First-principles data

Formula  Space group  Method  B0 [GPa]
HfTiNbGa  P4mm  PBEsol  132
NbMo3V8  P-4m2  PBEsol  222
ScIn3GaN5  R3m  PBEsol  144
Mo4CuPt3  Amm2  PET-OMat-S (machine-learned potential)  246